First-principles data

crystal & space group & system & theory & remark & result \\
\hline
Si-I & - & Co at an interstitial site (Co$_{\mathrm{i}}$), defect conc. 1E20/cm3, q = +1, 2 unpaired e⁻, excl. free-carrier scattering & r²SCAN + T-matrix and Boltzmann transport & this method missed its lab check on dopants that give free carriers; leaves out scattering by the defect's spin or reorientation & lattice thermal conductivity at room temperature with defect scattering from force-constant changes only (defect mass neglected) 143 W m⁻¹ K⁻¹ \\
c-In$_2$O$_3$ & - & Ge–Mg defect pair (Ge$_{\mathrm{In}}$–Mg$_{\mathrm{In}}$), charge 0, on the In site with 6 O at 2.18 Å and the In site with 6 O at 2.13 to 2.23 Å, atom: Ge with 6 O at 1.91 to 2.00 Å, part of the defect & HSE06 ΔSCF on r²SCAN geometries & such values missed their lab check & Ge 2p core-level shift with respect to Ge_In in the +1 charge state -0.47 eV \\
Zn on Si's site near the interface of amorphous SiO2 on amorphous InGaZnO4 (model 2) & - & 0.9 Å into the amorphous SiO2 from interface 2, at a site bonded to 4 O, Fermi level at the VBM of amorphous InGaZnO4, against hcp Zn and Si & HISS & one site in one model; includes a wider rearrangement of the stack; a hybrid's energy for a metal is a doubtful reference; not checked against measurements & defect formation energy in charge state -1 9.26 eV \\
rhodium (100) substrate carrying an adsorbed layer of atomic hydrogen & - & in-plane cell area 1.16 nm² & RPBE//rev-vdW-DF2 & - & E$_f$ per adsorbate at 0.9 nm⁻² (average, referenced to H$_2$(g)) -0.37 eV; E$_f$ per adsorbate at 2.6 nm⁻² (average, referenced to H$_2$(g)) -0.37 eV; E$_f$ per adsorbate at 5.2 nm⁻² (average, referenced to H$_2$(g)) -0.37 eV; E$_f$ per adsorbate at 7.7 nm⁻² (average, referenced to H$_2$(g)) -0.35 eV; E$_f$ per adsorbate at 10.3 nm⁻² (average, referenced to H$_2$(g)) -0.34 eV; E$_f$ per adsorbate at 13.8 nm⁻² (average, referenced to H$_2$(g)) -0.33 eV \\
bare m-HfO$_2$($\bar{1}$11) surface & - & surface Hf atom (bonded to 6 O, and to N of the adsorbate; 0.9 Å below the adsorbate-free surface's top heavy atom; one of 2 alike) beside the adsorbed product of the step SiH(NMe2)3 → SiH(NMe2)2* + NMe2*, coverage 0.76 × 10¹⁴ cm⁻² & HSE06 ΔSCF on r²SCAN+rVV10 geometries & its lab check passed, but had no case like this; its calibration, in a metal, may not carry over; the product may have lower forms; less sure for a transition metal in a compound & Hf 4f7/2 core-level binding energy (CLBE, from the surface's pre-adsorption vacuum level, aligned to one measured peak) 21.79 eV \\
gaseous InCl2(SMe) & - & name: dichloro(methanethiolato)indium & binary-encounter-Bethe (BEB) theory on Hartree-Fock orbitals with an ωB97M-V threshold & this method missed its lab check & peak value of the total electron ionisation cross-section Q$_{ion}$ 15.8 Å² \\
Ir & Fm$\bar{3}$m & decohesion at a (111) layer of indium atoms substituting for iridium, 3.91 In atoms/nm² (1 per 4 primitive surface cells), charge-neutral supercell, cleaved between atomic layers 2.22 Å apart & DFT (r2SCAN) & not checked against measurements & change in rigid work of separation per In atom relative to the pure crystal -0.88 eV; ideal cleavage strength (rigid separation) 37.1 GPa; relative change in peak traction with respect to the pure crystal -12.6 % \\
α-cristobalite SiO2(101) with 4.9 single silanols per nm² & - & surface O atom (bonded to H and Si, and to Zn of the adsorbate; 0.1 Å above the adsorbate-free surface's top heavy atom) beside the adsorbed product of the step O-ZnCl* + H → O-Zn* + HCl (earlier: ZnCl2 binds at O-H and loses Cl as HCl), coverage 0.61 per nm² & r²SCAN on r²SCAN+rVV10 geometries & the product may have lower forms & Bader effective charge of oxygen in the ground state -1.42 e; Bader charge on O in the core-hole state, including the charge of the hole -0.95 e \\
HfI$_4$/m-ZrO$_2$($\bar{1}$11) (clean surface) & - & molecular adsorbate, areal density 0.75 nm⁻² & r²SCAN+rVV10 & - & shortest adsorbate–surface I–Zr distance 3.06 Å; shortest adsorbate–surface Hf–O distance 1.97 Å; maximum change in Hf–I bond length upon adsorption 0.350 Å \\
Ge(110), with one H on each top Ge atom & - & etch step (*Ge)(*GeH)GeF2 + HF(g) + H2O(g) → (*GeH)GeF3 + *GeH + H2O(g) (HF breaking the Ge-Ge back bond, with H2O as the proton's relay; once the site has reacted with 1 HF), 1.36 nm² cell & r²SCAN+rVV10 & its k-points omit Γ, so the gap may be too wide & slab HOMO energy vs. vacuum before the reaction step -5.24 eV; lowest unoccupied orbital energy of the initial slab on the absolute vacuum scale -3.19 eV \\
(CH3)2NNH2 adsorbed on Mo(110) precovered with 1.7 PhEt per nm² & - & 1.75 nm² cell, PhEt: ethylbenzene & r²SCAN+rVV10//rev-vdW-DF2 & the same calculation in rev-vdW-DF2 missed its lab check on clean surfaces; the search may have missed a lower arrangement of the layer; the clean surface's cell may differ in width & change in adsorption energy relative to the clean surface (positive = weaker binding) 0.54 eV \\
β-Si$_3$N$_4$ & P6$_3$/m & C–H defect pair (C$_{\mathrm{N}}$–H$_{\mathrm{i}}$), N site with 3 Si ligands, mean bond length 1.73 Å, net spin moment 0 μB when the charge is +2 and 1 μB when it is +1, metastable geometry at charge +1 & DD-r²SCAN + one-dimensional multiphonon theory with HSE06 coupling & a lower electronic state was found; one charge is never the lowest (negative U); the pair isn't bound at some charges; one vibration describes it poorly; such values missed their lab check badly, and real capture can be far faster & hole-capture cross section of the +1 charge state at room temperature, direct multiphonon process 1.4e-21 cm² \\
amorphous Al2O3 with 7.2 F per nm² & - & ligand transfer F* + AlCl3 → Cl* + AlFCl2, which hands Cl to a top Al atom (originally bonded to 2 O and 2 F), 1.11 nm² cell & transition-state theory on HSE06-D3(BJ)//r²SCAN+rVV10 & r2SCAN+rVV10 missed its lab check on barriers; one patch of a glass that a learned potential made; the barrier may be largely the molecule's release from another site; the products lie above the transition state; the surface is metastable, as it has a lower form & log10 of the rate constant (s⁻¹) from the adsorbed state at 150 °C 0.7; log10 of the rate constant (s⁻¹) from the adsorbed state at 250 °C 2.9; log10 of the rate constant (s⁻¹) from the adsorbed state at 350 °C 4.4 \\
SiC & P6$_3$mc & interstitial lithium at the (0001) quadruple Shockley stacking fault, (4,4) in Zhdanov notation,, 4H polytype, Zhdanov symbol read towards the Si-terminated face, charge state q = +1 & r²SCAN (VASP) & - & net Bader charge of Li on the most stable site near the fault center 0.8 e; shortest Li-C distance on the lowest site near the fault's middle 1.891 Å \\
amorphous In-Ga-Zn oxide (In:Ga:Zn = 2:1:1) & - & In atom (bonded to 7 O; 3.90 Å from the defect) at an O vacancy holding one H (charge -1; as H on metal; the missing O was bonded to 1 In, 2 Ga and 1 Zn; nearest metals Ga at 1.6 Å, Ga at 1.6 Å, Zn at 2.1 Å, In at 2.1 Å and In at 3.7 Å) & DFT (r2SCAN) & such values missed their lab check, which had only other elements; a learned potential made the glass; it may ionize in a larger cell; metals trap two of the electrons, and in HSE06 such forms are almost never as stable as charge +1 & QCC C_Q for In-115 -334 MHz; EFG asymmetry parameter η 0.83 \\
H_i near the SiO$_2$/Si$_{0.5}$Ge$_{0.5}$(001) interface, Si$_{0.5}$Ge$_{0.5}$ strained to Si & - & distance to interface 2 = 0.4 Å, in a-SiO$_2$, CN(Si) = 1 at q = +1, CN(Si) = 1 at q = -1 & hybrid DFT (HSE06) & one site in one model & total spin moment in charge state -1 0.00 Bohr magnetons; closest-neighbor bond length of the H atom, to Si, charge state -1 1.554 Å; intrinsic atomic orbital (IAO) partial charge of H in charge state -1 -0.21 e \\
ZrB2 & P6/mmm & Bi on Zr's site, rich limits set by the pure elements or spontaneous vacancies, ignoring other compounds & PBEsol on r²SCAN geometries & not checked against measurements; may not be converged with the cell's size & dissolution energy of Bi from bulk Bi (Zr-rich) 8.11 eV; dissolution energy of Bi from bulk Bi (B-rich) 4.87 eV \\
7-cation-layer free-standing (100) slab of NaCl-type MgO (Fm-3m) & - & 3×3 lateral cell (79 Å²), no adsorbates, 1 substitutional Sr at Mg sites, dopants in cation layer 1 from the surface & r²SCAN+rVV10 & not checked against measurements & mean Δ bond vector, doped vs undoped, in cation layer 1 from the dopant-side face 0.16 Å; mean Δ bond vector, doped vs undoped, in cation layer 2 from the dopant-side face 0.04 Å; mean Δ bond vector, doped vs undoped, in cation layer 3 from the dopant-side face 0.01 Å; mean Δ bond vector, doped vs undoped, in cation layer 4 from the dopant-side face 0.00 Å; mean Δ bond vector, doped vs undoped, in cation layer 5 from the dopant-side face 0.00 Å; mean Δ bond vector, doped vs undoped, in cation layer 6 from the dopant-side face 0.00 Å \\
bare Al(111) & - & reaction Si2H6 → SiH3* + SiH3* (dissociative adsorption), 1.10 nm² cell & transition-state theory on rev-vdW-DF2//r²SCAN+rVV10 & r2SCAN+rVV10 missed its lab check on barriers; a lower path may exist & lg(r/s⁻¹) per free surface site, gas → TS, 1 Torr, 100 °C -9.8; lg(r/s⁻¹) per free surface site, gas → TS, 1 Torr, 200 °C -7.0; lg(r/s⁻¹) per free surface site, gas → TS, 1 Torr, 300 °C -5.1; lg(r/s⁻¹) per free surface site, gas → TS, 1 Torr, 400 °C -3.7; log10 of the rate constant in s⁻¹ from the adsorbed state at 100 °C -3.9; log10 of the rate constant in s⁻¹ from the adsorbed state at 200 °C -0.4 \\
gas-phase dissociation Y(NH2)(OiPr)2⁻ → Y(OiPr)2⁻ + NH2 & - & - & ωB97M-V//ωB97X-D3(BJ) & not checked against measurements & ΔE$_{diss}$(0 K) 3.58 eV \\
a single Fe adatom at a B step (with a triangular microfacet) of Pd(111) & - & - & transition-state theory on r²SCAN+rVV10 with PBEsol's prefactor & this method missed its lab check on barriers; the adatom is metastable, as it's lower once it enters or rearranges the surface; the slab's magnetism may be an artefact; the prefactor is assumed, and may be tenfold off & per-path rate constant for interlayer exchange down the step at 25 °C 1.5e+11 s⁻¹ \\
amorphous InGaZnO4 with 6.9 OH per nm² & - & N atom (bonded to 3 C, and to Zn of the surface) of intact adsorbed (3-dimethylaminopropyl)dimethylindium, coverage 0.86 per nm² & r²SCAN on r²SCAN+rVV10 geometries & one small patch, and a learned potential made the glass; the surface is metastable, as it has a lower form; partly dissociated, with a bond stretched by over 18%; a bond of the surface opens & Bader effective charge of nitrogen in the ground state -1.10 e; Bader charge on N in the core-hole state, including the charge of the hole -1.13 e; gain in QTAIM electron population of the adsorbate due to the core hole (exaggerates the charge transfer) 0.17 \\
a-Ga$_2$O$_3$ & - & Ga atom (bonded to 5 O; 3.23 Å from the defect) at an O vacancy (charge +2; the missing O was bonded to 3 Ga; nearest metals Ga at 2.1 Å, Ga at 2.1 Å, Ga at 2.2 Å, Ga at 3.1 Å and Ga at 3.1 Å) & DFT (r2SCAN) & not checked against measurements; a learned potential made the glass; without the cell's charged background, about 0.2 eV higher per unit of positive charge; with the core hole its sign may differ & Ga 1s binding energy shift in the initial-state approximation, relative to the Ga mean in the pristine film -0.03 eV; Ga 1s binding energy shift in the initial-state approximation, relative to the same atom without the defect 0.25 eV \\
fluorinated wurtzite ZnO(10-10), with 11.9 F per nm² & - & ligand transfer F* + MoO2Cl2 → Cl* + MoO2FCl, which hands Cl to a top Zn atom (originally bonded to 4 F and 1 O), 1.34 nm² cell & HSE06-D3(BJ)//r²SCAN+rVV10 & not checked against measurements; the surface is metastable, as it has a lower form & ΔE of the deepest bound state found vs. the separated reactants -1.55 eV \\
(2×1) Si$_{0.5}$Ge$_{0.5}$(100) with one chlorine atom chemisorbed on each atom of the surface dimers & - & etch step H(g) → H (on the site's neighbour Ge), with the surface's Si-Ge parted (the first reaction of H• near the Si-Ge back bond of (*Ge)2SiCl2; once the site has reacted with 1 Cl2), near the site: one Ge that starts bonded to Si at 2.37, Si at 2.39, Si at 2.42 and Ge at 2.47 Å, 1.22 nm² cell & HSE06-D3(BJ)//r²SCAN+rVV10 with a ωB97M-V cluster correction & not checked against measurements; includes the strain of a crowded layer; one random arrangement of the alloy & adsorption energy E$_{ads}$ before reaction (negative = exothermic) 0.00 eV; product energy minus the sum of the isolated reactant energies -1.03 eV \\
Ru(0001)-(2×2) with 0.25 ML of O in hcp sites & - & C atom (in C8H20N2Si; bonded to 2 H, N and C; C-N 1.47 Å, C-C 1.52 Å; one of 2 alike) of reacted SiH2(NEt2)2 (split into C8H20N2Si (on O and Ru) and 2 × H (on Ru)), coverage 0.57 × 10¹⁴ cm⁻² & RPBE ΔSCF on r²SCAN+rVV10 geometries & its lab check passed, but had no case like this; other products may be lower & C 1s core-level binding energy relative to E$_F$ (calibrated against one experimental peak) 285.43 eV \\
aqueous conversion of [Zr(C6H10NO4)(OH)(H2O)2] (capped octahedral, singlet, ligand bound by 2 alcohol O, 1 amine N and 1 carboxyl O) to [Zr(C6H10NO4)(OH)(H2O)] (octahedral, singlet, ligand bound by 2 alcohol O, 1 amine N and 1 carboxyl O) & - & balanced by liquid water; ligand, in any protonation state: bicinate & LC-ωPBE-D3(BJ)/SMD//B3LYP-D4 with no outer waters & not checked against measurements & Gibbs energy change under standard-state conditions at 25 °C -2.8 kJ/mol \\
amorphous multicomponent oxide with In, Ga and Zn cations in a mole ratio of 1:3:6 & - & Zn atom (bonded to 4 O; 2.95 Å from the defect) at interstitial H (charge -1; as H on metal; nearest metals Zn at 1.6 Å, Zn at 1.7 Å, Zn at 2.9 Å, Zn at 3.1 Å and Zn at 3.2 Å) & HSE06 on r²SCAN geometries & such values missed their lab check; a learned potential made the glass; usually not the lowest form at this charge; includes a lasting rearrangement of the glass & electric quadrupole interaction constant C_Q(⁶⁷Zn) 25.5 MHz \\
cation-codoped polar orthorhombic HfO$_2$ containing Ca (6.25% of cation sites) and W (6.25% of cation sites) & - & mechanically free, single SQS configuration Hf$_{28}$Ca$_2$W$_2$O$_{64}$, uniform polarization flip, spacer layers turn polar and polar layers turn into spacers & r²SCAN+rVV10 & - & average anion displacement during polarization switching, measured against the cations 0.568 Å; effective charge of an anion over its travel -1.96 e \\
amorphous InGaO_x (In/Ga = 1/2) & - & Ga atom (with a share of the trapped electrons; neighbours O at 1.83, 1.90 and 1.96 Å; nearest metal Ga at 2.41 Å; 2.01 Å from the defect) at an O vacancy (charge 0; the missing O was bonded to 3 Ga; nearest metals Ga at 1.6 Å, Ga at 2.0 Å, Ga at 2.1 Å, In at 3.3 Å and Ga at 3.4 Å) & HSE06 on r²SCAN geometries & such values missed their lab check; a learned potential made the glass; includes a lasting rearrangement of the glass & C_Q (e²qQ/h) of ⁷¹Ga -31.7 MHz; EFG asymmetry parameter η 0.29 \\
amorphous In-Ga-Zn oxide (In:Ga:Zn = 2:1:3) & - & Zn atom (bonded to 4 O; 3.93 Å from the defect) at an O vacancy (charge 0; the missing O was bonded to 2 In and 2 Zn; nearest metals Zn at 1.4 Å, In at 1.8 Å, Zn at 1.9 Å, In at 2.5 Å and In at 3.5 Å) & LAK on r²SCAN geometries & such values missed their lab check; a learned potential made the glass & electric quadrupole interaction constant C_Q(⁶⁷Zn) -23.2 MHz \\
Sr-substituted polar orthorhombic Hf$_{0.5}$Zr$_{0.5}$O$_2$ with Sr on 3.12% of cation sites and 1.56% of the O sites vacant to compensate it & - & (001) epitaxial film, +2% biaxial strain, alloy modeled by one Zr$_{16}$Hf$_{15}$SrO$_{63}$ SQS, polarization reversal of 32 formula units along the lowest path found without constraints & r²SCAN+rVV10 & not checked against measurements; the path passes a structure below both polar states; its saddle is one of uniform reversal & ΔE$_{sw}$ (switching barrier) 18.2 meV per formula unit \\